Within r²SCAN, amorphous TeO₂ with one added Co atom (charge state 0, ground-state site in each structural model, averaged over models) (remark: this method missed its lab check; a learned potential made the glass) is found to have a distance from Co to its nearest neighbor of 1.90 angstrom.